1. orthorhombic CsH4PdRb [Pmmm]: N12 (remark: doubtful) hole conductivity effective mass (directional harmonic mean) 0.897 m_0
2. trigonal As2BaO8Ti [P-3m1]: PET-OMAD-S (machine-learned potential) mean atomic volume 15.4 Å^3/atom
3. TaNbV4 [F-43m]: hybrid DFT (HSE06) K_0 216 GPa
4. hexagonal MgRh5 [P-62m]: PET-OMat-S (machine-learned potential) (remark: without LO-TO splitting) maximum zone-center phonon frequency (no LO-TO splitting) 312 cm⁻¹
5. Co2NiIn2 [R3m]: PBEsol+DMFT maximum PM-phase persistent d-shell moment 1.460 μ_B, largest unscreened (instantaneous) d-shell local moment 1.778 μ_B, quasiparticle mass enhancement 4.711
6. orthorhombic Cd3STe2 [Cmc2_1], using the Hg3STe2 cell parameters: HISS calculated band-gap energy 2.01 eV
7. Sr4O3 [P-43m]: AM05 E_f -2.33 eV per atom
8. tetragonal Ir5Rh3 [P4/mmm]: r2SCAN+rVV10 mean atomic volume 13.9 Å^3/atom